DFT results

| Formula | Space group | System | Theory | Remark | Result |
|---|---|---|---|---|---|
| clean RuAl(110) surface | - | surface Ru atom (bonded to 6 Al and 4 Ru, and to 2 C and Ru of the adsorbate; 0.2 Å above the adsorbate-free surface's top heavy atom) beside reacted Ru(EtCp)2 (split into C14H17Ru (on Al and Ru) and H (on Ru)), 1.00 nm⁻² coverage | r2SCAN ΔSCF on r2SCAN+rVV10 geometries | its lab check passed, but had no case like this; other products may be lower | binding energy offset of the ruthenium 3d5/2 photoemission peak from the substrate's own peak 0.49 eV; initial-state Ru 3d5/2 chemical shift referenced to the substrate signal 0.47 eV; screening component of the substrate-referenced ruthenium 3d5/2 binding-energy shift 0.02 eV |
| amorphous RuO2 film on Ru(0001) bearing 3.8 OH/nm² (model of the native oxide on Ru) | - | reaction WF6 → WF5* + F* (with further changes of bonds), 1.57 nm² surface unit cell | r2SCAN+rVV10 | one patch of a glass that a learned potential made | W–F separation at the saddle point for the bond that breaks 2.83 Å; lower bound on ν_imag of the transition state 51 cm-1; ZPE correction to the transition-state energy, relative to the separated reactants 0.01 eV |
| α-cristobalite SiO2(101) with 4.9 Q³ silanols per nm² | - | ordered monolayer of the silanetriol C2H8O3Si (O-H* + R-Si(OH)3 → O-Si(OH)2R* + H2O, R = ethyl) | r2SCAN+rVV10 on rev-vdW-DF2 geometries | not checked against measurements; the silanes aren't cross-linked; a small difference, which magnifies errors | differential reaction energy per molecule from 2.45 to 4.90 molecules/nm² (negative = favorable) -0.7 eV |
| gaseous Zr(OH)3⁻ | - | singlet, anion of: trihydroxozirconium | ωB97X-D3(BJ) | - | shortest distance from the central zirconium atom to a ligand oxygen atom 1.989 Å; longest center-to-ligand Zr–O distance 1.996 Å; smallest O–Zr–O bond angle 117 deg; widest angle at zirconium between two Zr–O bonds 120 deg |
| an isolated pair of neutral Li and Re atoms | - | lowest electronic state found, relative to the separate atoms | scalar-relativistic LDA | not checked against measurements | pair interaction energy at an interatomic distance of 0.4 Å 701.1 eV; pair interaction energy at an interatomic distance of 0.45 Å 501.9 eV; pair interaction energy at an interatomic distance of 0.5 Å 365.8 eV; pair interaction energy at an interatomic distance of 0.6 Å 204.4 eV |
| AlH3(NMe3) adsorbed on bare Rh(111) | - | molecularly adsorbed at 1.01 per nm² | r2SCAN+rVV10 | this method missed its lab check; partly dissociated, with a bond stretched by over 18% | adsorbate binding energy Eb (more negative = stronger binding) -4.58 eV |
| diamond (carbon) | - | substitutional gallium atom, spin magnetic moments of 2 and 1 μB in charge states +1 and 0, respectively | HISS | the carrier changes its orbital on the way; such barriers missed their lab check, and real ones can be far lower | Marcus hole-capture barrier, q = 0 0.00 eV |
| Ni3Hf | R-3m | geometry optimized at the r²SCAN level | LAK | - | average Fermi velocity 4.27 ×10⁵ m/s |
| c-elemental silicon | - | aluminum-vacancy complex, charge -1, spin 1, about D3d symmetry, nucleus: Si with 3 Si at 2.35 to 2.41 Å and 1 Al at 2.76 Å, with the most spin, mean of 6 alike | PBEsol on HSE06 geometries | the ground state is unsure; the isotropic part lacks core polarization | A_iso(²⁹Si) -69.4 MHz; axial spin-dipolar term b of the ²⁹Si A-tensor (A∥ = a_iso + 2b) -7.50 MHz |
| hydroxylated monoclinic HfO2(-111), with 2.3 terminal OH and 2.3 bridging OH per nm² | - | surface Hf atom (bonded to 6 O, and to O of the adsorbate; 1.6 Å below the adsorbate-free surface's top heavy atom; one of 2 alike) beside intact adsorbed Si(OEt)4, coverage 0.76 per nm² | PBEsol ΔSCF on r2SCAN+rVV10 geometries | its lab check passed, but had no case like this; its calibration, in a metal, may not carry over; less sure for a transition metal in a compound | Hf 4f7/2 XPS peak position on a binding-energy scale zeroed at the adsorbate-free surface's vacuum level and calibrated with one measured line 20.95 eV |
| α-germanium | - | substitutional nitrogen atom, total magnetic moment 1 μB for q = 0 and 0 μB for q = -1, metastable configuration at q = 0 | HSE06 | such energies were too low in their lab check | Eem for electron capture at q = 0 (vertical, if radiative) 0.16 eV; vertical photoionisation energy for hole release from charge state 0 0.63 eV |
| 4-layer stack of InSe in AbbA CaaC AccA CaaC stacking | - | bottom-up stacking notation, uppercase anions | LDA | not checked against measurements | E_VBM − E_vac (top side) -5.575 eV; E_CBM w.r.t. the vacuum above the top surface -4.862 eV |
| gas-phase dissociation In(NEtMe)2⁻ → In(NEtMe)⁻ + NEtMe | - | - | ωB97M-V//ωB97X-D3(BJ) | not checked against measurements | 0 K dissociation energy 2.53 eV |
| V_O containing one H in amorphous In_4Ga_1Zn_1O_x | - | -1 charge state, H–Ga bond length 1.55 Å, shortest H···O distance 2.48 Å | r2SCAN | a learned potential made the glass; this method's wavenumbers just missed their lab check | frequency of the highest harmonic H mode 1897 cm-1; q_Bader(H) -0.43 e |
| a-Ga-Zn-O (cation ratio Ga:Zn = 1:2) | - | Ga atom (bonded to 4 O; 2.80 Å from the defect) at interstitial H (charge +1; as a hydroxyl; nearest metals Zn at 2.3 Å, Ga at 2.4 Å, Ga at 2.8 Å, Zn at 3.0 Å and Zn at 3.1 Å) | LAK on r2SCAN geometries | such values missed their lab check; a learned potential made the glass; includes a lasting rearrangement of the glass | ⁷¹Ga NMR quadrupolar coupling parameter C_Q 7.3 MHz |
| Mo substituting for Nb at a (11-20)-oriented 180° domain wall in R3c LiNbO3 | - | for the Y wall, with a charge-+1 defect at (0, 0, 0) in rhombohedral coordinates of the non-polar parent and a wall defect density of 1 per 82 Å² | r2SCAN+rVV10 | not checked against measurements; uncorrected for its images' field, which can attract the wall | energy of attraction between the defect and the domain wall (negative if they repel) -0.025 eV; absolute value of the defect energy difference between the two domains 0.000 eV |
| extra Mo atom in porous organosilicate glass (SiCOH) with two methyl groups to three Si | - | charge q = 0, average of all cells | PBEsol on r2SCAN geometries | not checked against measurements; the glass is a bond-switching model; a saddle is unconfirmed | activation barrier for moving 10 Å from the ground-state site 2.77 eV |
| a-Ga-Zn-O (cation ratio Ga:Zn = 5:1) | - | Ga atom (neighbours O at 1.88, 1.88, 2.03 and 2.06 Å; nearest metal Ga at 2.85 Å; 2.18 Å from the defect) with the most spin in its sphere at an O vacancy holding two H (charge +1; as one H on metal and a hydroxyl; the missing O was bonded to 3 Ga; nearest metals Ga at 1.8 Å, Ga at 1.9 Å, Ga at 2.3 Å, Zn at 2.8 Å and Ga at 3.0 Å) | HSE06 on r2SCAN geometries | not checked against measurements; a learned potential made the glass; this method's Ga and In couplings were 30 to 70% too small in two measured radicals; the isotropic part lacks core polarization; this form is never the stable one in HSE06 | ⁶⁹Ga isotropic hyperfine coupling constant 3032 MHz; smallest-magnitude principal value of the ⁶⁹Ga hyperfine tensor 2960 MHz; gallium-69 principal hyperfine parameter A of intermediate magnitude 2963 MHz; ⁶⁹Ga HFC tensor principal value of greatest magnitude 3171 MHz |
| a free-standing (001) film of 3 cation layers cut from polar orthorhombic (Pca21) ZrO2 | - | polar axis c, with 1 × (OH⁻ added on the positive face and H⁺ added on the negative face) per 27 Å² cell | r2SCAN+rVV10 | not checked against measurements | cation layer 1 effective coordination number (layers numbered from the +P face) 5.5; cation layer 2 effective coordination number (layers numbered from the +P face) 6.5; cation layer 3 effective coordination number (layers numbered from the +P face) 5.7 |
| inward diffusion of Cl at the Si-terminated NiSi2(111) surface | - | 2.0 Cl atoms/nm², from its most stable site up to 2.58 Å deep to that 2.58 to 5.16 Å deep | BEEF-vdW + harmonic transition-state theory on rescaled rev-vdW-DF2 geometries and vibrations | not checked against measurements; a host atom moved far off its site; metastable, as a structure with a displaced host atom lies over 1 eV lower; a whole plane shifted sideways, so it may depend on the slab's size | log₁₀ rate constant (s⁻¹) at 200 °C 2.2; log₁₀ rate constant (s⁻¹) at 300 °C 4.0; log₁₀ rate constant (s⁻¹) at 400 °C 5.4 |
| isolated In⁰–Bi⁰ atom pair | - | lowest state found, impact parameter b = 0, vs. Ecm | scalar-relativistic Hartree-Fock | not checked against measurements | distance of closest approach at 300 eV 1.045 Å; distance of closest approach at 1000 eV 0.780 Å; distance of closest approach at 3000 eV 0.572 Å |
| dissociation of CH2NH* into CHNH* and H* on Si-terminated hexagonal MoSi2(10-11) | - | - | RPBE//rev-vdW-DF2 | - | barrier height from the adsorbed reactant to the transition state 1.07 eV; ETS relative to the gas-phase reactant -0.26 eV |
| a-InGaZnO (In:Ga:Zn = 1:3:6) | - | O atom (neighbours Zn at 1.86 Å (which has 3 O), Zn at 1.88 Å (3 O), Zn at 1.97 Å (4 O); 2.98 Å from the defect) at an O vacancy (charge +1; the missing O was bonded to 4 Zn; nearest metals Zn at 1.9 Å, Zn at 2.0 Å, Zn at 2.3 Å, Zn at 2.5 Å and Zn at 2.6 Å) | HSE06 on r2SCAN geometries | not checked against measurements; a learned potential made the glass; it may ionize in a larger cell; this form is never the stable one in HSE06 | oxygen-17 isotropic hyperfine coupling (HFC) -62.7 MHz; principal value of A(¹⁷O) with the smallest magnitude -56.4 MHz; principal ¹⁷O hyperfine coupling constant of intermediate magnitude -56.8 MHz; principal value of A(¹⁷O) with the largest magnitude -75.0 MHz |
| the reaction CHCCHC* → 2 CHC* on Ru(0001) | - | - | r2SCAN+rVV10//rev-vdW-DF2 | the same calculation in rev-vdW-DF2 missed its lab check | barrier height from the adsorbed reactant to the transition state 1.24 eV |
| AlCpI2 adsorbed on Al-terminated Al3Ti(110) | - | - | RPBE//rev-vdW-DF2 | the same calculation in rev-vdW-DF2 missed its lab check on binding energies; some starts fell apart, so it may be short-lived | ΔG_ads (harmonic approximation, 200 °C, 10 Pa) 0.38 eV; ΔG_ads (harmonic approximation, 300 °C, 10 Pa) 0.66 eV; ΔG_ads (harmonic approximation, 400 °C, 10 Pa) 0.94 eV |
| a-InGaZnO (In:Ga:Zn = 1:3:2) | - | In atom (bonded to 5 O at 2.09 to 2.18 Å), undefected host, quenched structure no. 4 | r2SCAN | such values missed their lab check, which had only other elements; a learned potential made the glass | ¹¹⁵In NQCC (C_Q) -231 MHz; EFG asymmetry parameter η 0.35 |
| beta-Pd3Mg | - | - | TASK | not checked against measurements | resistivity–mean free path product, constant-λ approximation 9.06 ×10⁻¹⁶ Ω m² |
| a-Ga-Zn-O (cation ratio Ga:Zn = 2:1) | - | H atom (neighbours Ga at 1.58 Å (which has 2 O), Zn at 1.69 Å (3 O); nearest O at 2.22 and 2.42 Å) at an O vacancy holding one H (charge -1; as H on metal; the missing O was bonded to 2 Ga and 1 Zn; nearest metals Ga at 1.3 Å, Ga at 2.0 Å, Zn at 2.1 Å, Ga at 3.1 Å and Ga at 3.3 Å) | r2SCAN | such values missed their lab check, which had only other elements; a learned potential made the glass; metals trap two of the electrons, and in HSE06 such forms are almost never as stable as charge +1 | ²H QCC (C_Q) 0.091 MHz; EFG asymmetry parameter η 0.24 |
| F-decorated O vacancy near the interface of amorphous Al2O3 on amorphous In3GaZn2O8 | - | a-Al2O3 side of interface 2, d = 0.4 Å | r2SCAN | one site in one model; shallow levels aren't counted; includes a wider rearrangement of the stack | Fermi-level-independent charge state in the band gap of amorphous In3GaZn2O8 1 e |
| reaction cyclo[CH2CH2CHCHCH]* → CpH* + H* on Al-terminated γ-TiAl(110) | - | - | r2SCAN+rVV10//rev-vdW-DF2 | the same calculation in rev-vdW-DF2 missed its lab check; the slab's lower magnetic state isn't used | barrier height from the adsorbed reactant to the transition state 0.90 eV |
| a free-standing (0001) film of 8 cation layers cut from α (corundum, R-3c) Ga2O3 | - | indexed on a 5.0 × 5.0 × 13.4 Å cell, bare | r2SCAN+rVV10 | the same calculation in HSE06 missed its lab check; the k-mesh can miss a band edge | ionization energy from the bulk VBM averaged over both surfaces 7.21 eV |
| the aqueous cleavage of the Si-O bond of Si(OH)2(O⁻)-OSiH3 (a cluster model of SiO2 in an alkali) by HF2⁻ | - | 3 further explicit waters, etchant at 1 mol/L, associative path | PBE0-D3(BJ)/SMD//B3LYP-D4 | this method missed its lab check; continuum solvation is poor at so high a charge | Gibbs free energy barrier at 25 °C (largest rise from the reactants or any preceding minimum) 63.9 kJ mol⁻¹; common logarithm of the transition-state theory (TST) rate per bond per second in 1 molar etchant at 25 °C 1.6 |